First-principles data

According to DFT (LDA), InSiTe2S (C2, No. 5) (remark: doubtful: it includes the strain energy of another functional's geometry) has an energy relative to the composition-weighted average of InSiTe3 and InSiS3 in their P-31m forms of 14.96 meV/atom.